First-principles data

DD-RSH-CAM gives interstitial Cu in HfZrO4 (P-1) (an ordered alloy) (remark: a lower state may be missing; this method missed its lab check on levels) a zero-phonon transition energy for hole capture by the q = +1 defect of 3.85 eV, a reorganization energy for hole capture by the q = +1 defect of 1.99 eV, an avg. phonon energy (h⁺ capture at q = +1) of 46 meV, a classical nonradiative hole-trapping barrier (defect charge +1 before capture) of 0.43 eV, an emission peak energy for radiative hole capture in charge state +1 of 1.86 eV and a PL FWHM (300 K, hole capture, initial charge +1) of 0.84 eV.

DD-RSH-CAM gives Zn_W in 2H-WSe2 (No. 194) a zero-phonon transition energy for hole capture by the q = -2 defect of 1.12 eV, a reorganization energy for hole capture by the q = -2 defect of 0.06 eV, an emission peak energy for radiative hole capture in charge state -2 of 1.06 eV and a PL FWHM (300 K, hole capture, initial charge -2) of 0.13 eV.

DD-RSH-CAM gives C_F in rutile MgF2 a ZPL (e⁻ capture at q = +3) of 7.61 eV, a Franck-Condon shift d_FC for capture of an electron by a center of charge +3 of 2.58 eV, an avg. phonon energy (e⁻ capture at q = +3) of 96 meV, a classical barrier height E_b for radiationless electron capture at defect charge +3 of 2.44 eV, an emission maximum assuming radiative electron capture by a center of charge +3 of 5.02 eV and a full width at half maximum of the emission band at room temperature for electron capture at charge +3 of 1.20 eV.

DD-RSH-CAM gives N_i in tetragonal PbTiO3 (No. 99) (remark: a lower state may be missing; this method missed its lab check on levels) a zero-phonon transition energy for hole capture by the q = -1 defect of 2.00 eV, a reorganization energy for hole capture by the q = -1 defect of 1.00 eV, an avg. phonon energy (h⁺ capture at q = -1) of 76 meV, a lower-bound Huang-Rhys factor for capture of a hole by the defect with charge -1 of 13.3, a classical nonradiative hole-trapping barrier (defect charge -1 before capture) of 0.25 eV and an emission peak energy for radiative hole capture in charge state -1 of 1.00 eV.

DD-RSH-CAM predicts that Ru_Al in YAl3N4 (yttrium aluminum nitride) (No. 8) (alloy with ordered site occupancy, 2a crystallographic site with 4 adjacent nitrogen atoms, 1.95 Å away on average) has a zero-phonon transition energy for hole capture by the q = 0 defect of 2.27 eV, a reorganization energy for hole capture by the q = 0 defect of 0.87 eV, an avg. phonon energy (h⁺ capture at q = 0) of 68 meV, a lower-bound Huang-Rhys factor for capture of a hole by the defect with charge 0 of 12.8, a classical nonradiative hole-trapping barrier (defect charge 0 before capture) of 0.57 eV and an emission peak energy for radiative hole capture in charge state 0 of 1.41 eV.

HSE06 predicts that Li_i in C-type Sc2O3 (remark: a lower state may be missing; the carriers may be the host's own; this method missed its lab check on levels) has a zero-phonon transition energy for hole capture by the q = 0 defect of 5.45 eV, a reorganization energy for hole capture by the q = 0 defect of 1.18 eV, an avg. phonon energy (h⁺ capture at q = 0) of 61 meV, a lower-bound Huang-Rhys factor for capture of a hole by the defect with charge 0 of 19.4, a classical nonradiative hole-trapping barrier (defect charge 0 before capture) of 3.85 eV and an emission peak energy for radiative hole capture in charge state 0 of 4.27 eV.

r2SCAN with HSE06 band edges + a polaron self-interaction correction predicts that Mg_Ge in tetragonal GeO2 has a ZPL (e⁻ capture at q = -1) of 2.43 eV, a Franck-Condon shift d_FC for capture of an electron by a center of charge -1 of 1.15 eV, an avg. phonon energy (e⁻ capture at q = -1) of 65 meV, a lower-bound estimate of the Huang–Rhys parameter S for electron trapping in charge state -1 of 17.8, a classical barrier height E_b for radiationless electron capture at defect charge -1 of 0.36 eV and a full width at half maximum of the emission band at room temperature for electron capture at charge -1 of 0.70 eV.

DD-RSH-CAM predicts that Be_Sc in ordered Sc0.125Al0.875N (No. 8) (ordered alloy) (remark: a lower state may be missing; this method missed its lab check on levels) has a ZPL (e⁻ capture at q = 0) of 4.07 eV, a Franck-Condon shift d_FC for capture of an electron by a center of charge 0 of 1.25 eV, an avg. phonon energy (e⁻ capture at q = 0) of 65 meV, a lower-bound estimate of the Huang–Rhys parameter S for electron trapping in charge state 0 of 19.1, a classical barrier height E_b for radiationless electron capture at defect charge 0 of 1.60 eV and an emission maximum assuming radiative electron capture by a center of charge 0 of 2.83 eV.

DD-RSH-CAM predicts that S_N in Si2CN4 (No. 41) (site 8b, first coordination shell 1 × C, average site–C distance 1.21 Å) (remark: this method missed its lab check on levels) has a ZPL (e⁻ capture at q = +1) of 3.87 eV, a Franck-Condon shift d_FC for capture of an electron by a center of charge +1 of 1.59 eV, an avg. phonon energy (e⁻ capture at q = +1) of 119 meV, a lower-bound estimate of the Huang–Rhys parameter S for electron trapping in charge state +1 of 13.3, a classical barrier height E_b for radiationless electron capture at defect charge +1 of 0.81 eV and an emission maximum assuming radiative electron capture by a center of charge +1 of 2.28 eV.

DD-RSH-CAM gives Ru_i in cubic BAs (remark: a lower state may be missing; this method missed its lab check on levels) a ZPL (e⁻ capture at q = +1) of 1.44 eV, a Franck-Condon shift d_FC for capture of an electron by a center of charge +1 of 0.32 eV, an avg. phonon energy (e⁻ capture at q = +1) of 31 meV, a lower-bound estimate of the Huang–Rhys parameter S for electron trapping in charge state +1 of 10.3, a classical barrier height E_b for radiationless electron capture at defect charge +1 of 0.99 eV and an emission maximum assuming radiative electron capture by a center of charge +1 of 1.12 eV.

HSE06 predicts that O on P's site in zinc-blende BP (F-43m) (remark: this method missed its lab check on levels) has a ZPL (e⁻ capture at q = +1) of 1.20 eV, a Franck-Condon shift d_FC for capture of an electron by a center of charge +1 of 0.14 eV, an avg. phonon energy (e⁻ capture at q = +1) of 68 meV, a lower-bound estimate of the Huang–Rhys parameter S for electron trapping in charge state +1 of 2.1, a classical barrier height E_b for radiationless electron capture at defect charge +1 of 1.96 eV and an emission maximum assuming radiative electron capture by a center of charge +1 of 1.06 eV.

HSE06 gives Na_i in yttrium aluminum garnet (Y3Al5O12) (remark: a lower state may be missing; the carriers may be the host's own; this method missed its lab check on levels) a zero-phonon transition energy for hole capture by the q = 0 defect of 5.99 eV, a reorganization energy for hole capture by the q = 0 defect of 1.07 eV, an avg. phonon energy (h⁺ capture at q = 0) of 61 meV, a lower-bound Huang-Rhys factor for capture of a hole by the defect with charge 0 of 17.6, a classical nonradiative hole-trapping barrier (defect charge 0 before capture) of 5.68 eV and an emission peak energy for radiative hole capture in charge state 0 of 4.92 eV.

DD-RSH-CAM predicts that Ca_Ti in anatase TiO2 has a ZPL (e⁻ capture at q = -1) of 2.70 eV, a Franck-Condon shift d_FC for capture of an electron by a center of charge -1 of 1.75 eV, an avg. phonon energy (e⁻ capture at q = -1) of 55 meV, a lower-bound estimate of the Huang–Rhys parameter S for electron trapping in charge state -1 of 31.6, a classical barrier height E_b for radiationless electron capture at defect charge -1 of 0.13 eV and an emission maximum assuming radiative electron capture by a center of charge -1 of 0.96 eV.

HSE06 gives Co_Mo in 2H-MoS2 (No. 194) (remark: this method missed its lab check on levels) a zero-phonon transition energy for hole capture by the q = -2 defect of 1.00 eV, a reorganization energy for hole capture by the q = -2 defect of 0.04 eV, an emission peak energy for radiative hole capture in charge state -2 of 0.95 eV and a PL FWHM (300 K, hole capture, initial charge -2) of 0.11 eV.

DD-RSH-CAM gives B_i in cubic AlP (remark: a lower state may be missing; a charge may not be stable; this method missed its lab check on levels) a ZPL (e⁻ capture at q = +2) of 1.79 eV, a Franck-Condon shift d_FC for capture of an electron by a center of charge +2 of 0.68 eV, an emission maximum assuming radiative electron capture by a center of charge +2 of 1.11 eV and a full width at half maximum of the emission band at room temperature for electron capture at charge +2 of 0.46 eV.

DD-RSH-CAM predicts that Cr_Zn in ZnInGaO4 (zinc indium gallium oxide) (No. 160) (remark: this method missed its lab check on levels) has a zero-phonon transition energy for hole capture by the q = +1 defect of 2.28 eV, a reorganization energy for hole capture by the q = +1 defect of 1.46 eV, an avg. phonon energy (h⁺ capture at q = +1) of 68 meV, a lower-bound Huang-Rhys factor for capture of a hole by the defect with charge +1 of 21.6, a classical nonradiative hole-trapping barrier (defect charge +1 before capture) of 0.11 eV and an emission peak energy for radiative hole capture in charge state +1 of 0.82 eV.

HSE06 gives Ga_Si in beta-Si3N4 (No. 176) (remark: not checked against measurements) a ZPL (e⁻ capture at q = 0) of 5.12 eV, a Franck-Condon shift d_FC for capture of an electron by a center of charge 0 of 0.89 eV, an avg. phonon energy (e⁻ capture at q = 0) of 85 meV, a lower-bound estimate of the Huang–Rhys parameter S for electron trapping in charge state 0 of 10.4, a classical barrier height E_b for radiationless electron capture at defect charge 0 of 5.02 eV and an emission maximum assuming radiative electron capture by a center of charge 0 of 4.23 eV.

r2SCAN with HSE06 band edges + a polaron self-interaction correction predicts that K_Y in bixbyite Y2O3 (Wyckoff 8a site, 6-fold coordinated by O, mean neighbour distance 2.28 Å) has a ZPL (e⁻ capture at q = -1) of 4.15 eV, a Franck-Condon shift d_FC for capture of an electron by a center of charge -1 of 1.12 eV, an avg. phonon energy (e⁻ capture at q = -1) of 49 meV, a lower-bound estimate of the Huang–Rhys parameter S for electron trapping in charge state -1 of 22.7, a classical barrier height E_b for radiationless electron capture at defect charge -1 of 2.06 eV and a full width at half maximum of the emission band at room temperature for electron capture at charge -1 of 0.64 eV.

HSE06 gives Cu_Ti in rhombohedral BaTiO3 (remark: this method missed its lab check on levels) a zero-phonon transition energy for hole capture by the q = -3 defect of 3.11 eV, a reorganization energy for hole capture by the q = -3 defect of 0.99 eV, an avg. phonon energy (h⁺ capture at q = -3) of 73 meV, a lower-bound Huang-Rhys factor for capture of a hole by the defect with charge -3 of 13.6, a classical nonradiative hole-trapping barrier (defect charge -3 before capture) of 1.13 eV and an emission peak energy for radiative hole capture in charge state -3 of 2.12 eV.

HSE06 predicts that As_Hf in 1T-HfS2 (No. 164) (remark: may be too shallow; a less sure level; this method missed its lab check on levels) has a ZPL (e⁻ capture at q = 0) of 1.48 eV, a Franck-Condon shift d_FC for capture of an electron by a center of charge 0 of 0.36 eV, an avg. phonon energy (e⁻ capture at q = 0) of 34 meV, a lower-bound estimate of the Huang–Rhys parameter S for electron trapping in charge state 0 of 10.8, a classical barrier height E_b for radiationless electron capture at defect charge 0 of 0.86 eV and an emission maximum assuming radiative electron capture by a center of charge 0 of 1.12 eV.

HSE06 predicts that interstitial Ti in B4C (Cm) (remark: a lower state may be missing; this method missed its lab check on levels) has a zero-phonon transition energy for hole capture by the q = 0 defect of 1.94 eV, a reorganization energy for hole capture by the q = 0 defect of 0.73 eV, an avg. phonon energy (h⁺ capture at q = 0) of 61 meV, a classical nonradiative hole-trapping barrier (defect charge 0 before capture) of 0.51 eV, an emission peak energy for radiative hole capture in charge state 0 of 1.21 eV and a PL FWHM (300 K, hole capture, initial charge 0) of 0.54 eV.

r2SCAN with HSE06 band edges predicts that Fe_Ti in cubic SrTiO3 (remark: this method missed its lab check on levels) has a ZPL (e⁻ capture at q = +1) of 1.87 eV, a Franck-Condon shift d_FC for capture of an electron by a center of charge +1 of 1.01 eV, an avg. phonon energy (e⁻ capture at q = +1) of 78 meV, a lower-bound estimate of the Huang–Rhys parameter S for electron trapping in charge state +1 of 12.9, a classical barrier height E_b for radiationless electron capture at defect charge +1 of 0.19 eV and a full width at half maximum of the emission band at room temperature for electron capture at charge +1 of 0.69 eV.

DD-RSH-CAM gives interstitial Ni in AlSb (F-43m) (remark: a lower state may be missing; a charge may not be stable; this method missed its lab check on levels) a zero-phonon transition energy for hole capture by the q = 0 defect of 1.44 eV, a reorganization energy for hole capture by the q = 0 defect of 0.11 eV, an avg. phonon energy (h⁺ capture at q = 0) of 32 meV, a lower-bound Huang-Rhys factor for capture of a hole by the defect with charge 0 of 3.6, a classical nonradiative hole-trapping barrier (defect charge 0 before capture) of 3.86 eV and an emission peak energy for radiative hole capture in charge state 0 of 1.33 eV.

HSE06 gives Cl_Te in 2H-MoTe2 (remark: a less sure level; a lower state may be missing; this method missed its lab check on levels) a zero-phonon transition energy for hole capture by the q = 0 defect of 0.84 eV, a reorganization energy for hole capture by the q = 0 defect of 0.28 eV, an avg. phonon energy (h⁺ capture at q = 0) of 18 meV, a lower-bound Huang-Rhys factor for capture of a hole by the defect with charge 0 of 15.2, a classical nonradiative hole-trapping barrier (defect charge 0 before capture) of 0.28 eV and an emission peak energy for radiative hole capture in charge state 0 of 0.56 eV.

DD-RSH-CAM gives Mg_i in C (No. 227) (remark: the carriers may be the host's own; a lower state may be missing; this method missed its lab check on levels) a ZPL (e⁻ capture at q = +2) of 3.05 eV, a Franck-Condon shift d_FC for capture of an electron by a center of charge +2 of 1.35 eV, an avg. phonon energy (e⁻ capture at q = +2) of 45 meV, a lower-bound estimate of the Huang–Rhys parameter S for electron trapping in charge state +2 of 29.8, a classical barrier height E_b for radiationless electron capture at defect charge +2 of 0.53 eV and an emission maximum assuming radiative electron capture by a center of charge +2 of 1.70 eV.

DD-RSH-CAM predicts that Sr_Ge in ordered Ge0.25Si0.75 (No. 115) (ordered alloy) (remark: this method missed its lab check on levels) has a zero-phonon transition energy for hole capture by the q = -1 defect of 0.50 eV, a reorganization energy for hole capture by the q = -1 defect of 0.06 eV, an emission peak energy for radiative hole capture in charge state -1 of 0.44 eV and a PL FWHM (300 K, hole capture, initial charge -1) of 0.13 eV.

HSE06 predicts that Nb_Ge in diamond-cubic Ge (No. 227) (remark: an unsure finite-size correction; a charge may not be stable; this method missed its lab check on levels) has a zero-phonon transition energy for hole capture by the q = -1 defect of 0.45 eV.

HSE06 predicts that Mo_Si in zinc-blende SiC has a zero-phonon transition energy for hole capture by the q = 0 defect of 1.28 eV, a reorganization energy for hole capture by the q = 0 defect of 0.31 eV, an avg. phonon energy (h⁺ capture at q = 0) of 93 meV, a lower-bound Huang-Rhys factor for capture of a hole by the defect with charge 0 of 3.3, a classical nonradiative hole-trapping barrier (defect charge 0 before capture) of 0.76 eV and an emission peak energy for radiative hole capture in charge state 0 of 0.97 eV.

r2SCAN with HSE06 band edges predicts that Pd_i in α-GaN (remark: a lower state may be missing) has a ZPL (e⁻ capture at q = +1) of 2.01 eV, a Franck-Condon shift d_FC for capture of an electron by a center of charge +1 of 0.70 eV, an avg. phonon energy (e⁻ capture at q = +1) of 57 meV, a lower-bound estimate of the Huang–Rhys parameter S for electron trapping in charge state +1 of 12.4, a classical barrier height E_b for radiationless electron capture at defect charge +1 of 0.61 eV and a full width at half maximum of the emission band at room temperature for electron capture at charge +1 of 0.53 eV.

DD-RSH-CAM gives Ta_B in c-BN a ZPL (e⁻ capture at q = +2) of 3.66 eV, a Franck-Condon shift d_FC for capture of an electron by a center of charge +2 of 0.51 eV, an avg. phonon energy (e⁻ capture at q = +2) of 132 meV, a lower-bound estimate of the Huang–Rhys parameter S for electron trapping in charge state +2 of 3.9, a classical barrier height E_b for radiationless electron capture at defect charge +2 of 4.89 eV and an emission maximum assuming radiative electron capture by a center of charge +2 of 3.16 eV.

HSE06 gives Zn_i in sinoite (Si2ON2) (remark: a lower state may be missing; this method missed its lab check on levels) a zero-phonon transition energy for hole capture by the q = 0 defect of 3.45 eV, a reorganization energy for hole capture by the q = 0 defect of 1.11 eV, an avg. phonon energy (h⁺ capture at q = 0) of 67 meV, a lower-bound Huang-Rhys factor for capture of a hole by the defect with charge 0 of 16.6, a classical nonradiative hole-trapping barrier (defect charge 0 before capture) of 1.23 eV and an emission peak energy for radiative hole capture in charge state 0 of 2.34 eV.

r2SCAN+rVV10 with HSE06 band edges gives Cr_i in wurtzite CdSe (remark: a lower state may be missing) a zero-phonon transition energy for hole capture by the q = +1 defect of 0.83 eV, a reorganization energy for hole capture by the q = +1 defect of 0.48 eV, an avg. phonon energy (h⁺ capture at q = +1) of 14 meV, a lower-bound Huang-Rhys factor for capture of a hole by the defect with charge +1 of 34.3 and a classical nonradiative hole-trapping barrier (defect charge +1 before capture) of 0.06 eV.